First-principles data

formula  theory  remark  electronic dielectric constant  static dielectric constant
non-crystalline Ge$_{0.15}$Se$_{0.85}$  r2SCAN+rVV10  a learned potential made the glass  6.97  8.64
non-crystalline Sn$_{0.29}$In$_{0.28}$Zr$_{0.25}$Ga$_{0.18}$O$_{1.77}$  r2SCAN+rVV10  a learned potential made the glass  4.28  16.6
non-crystalline Si$_{0.62}$B$_{0.31}$Al$_{0.07}$O$_{1.81}$  r2SCAN+rVV10  a learned potential made the glass  2.17  3.88
non-crystalline hafnium aluminum oxynitride (Al/(Hf+Al) = 0.27, N/(N+O) = 0.17)  r2SCAN+rVV10  a learned potential made the glass  4.60  19.8
amorphous Si76Ba14Al10 oxynitride with 16% N  r2SCAN+rVV10  a learned potential made the glass  2.60  6.84
amorphous Al61Zr32Nb7 oxide  r2SCAN+rVV10  a learned potential made the glass  3.68  14.5
non-crystalline Ta$_{0.76}$Ba$_{0.15}$Ge$_{0.09}$O$_{2.23}$  r2SCAN+rVV10  a learned potential made the glass  4.01  18.4
non-crystalline Ti$_{0.74}$Nb$_{0.2}$Si$_{0.06}$O$_{2.1}$  r2SCAN+rVV10  a learned potential made the glass  5.19  26.3